Calculated properties

NbNiTe5 (Cmcm), isolated sheet, 2L
functional: HSEsol
remark: doubtful
D(E) averaged from about 0.2 eV below to about 0.2 eV above E_F: 0.197 states/eV per atom